Computed values

With r²SCAN, we obtain for F₃Ga in R-3c a net magnetic moment μ of 0.00 μB/atom.